When a neutral tantalum vacancy in TaWCr4 [F-43m] (24-atom host supercell) is calculated with WC, the density of states within about 0.4 eV of the Fermi level is 0.966 states/eV per atom.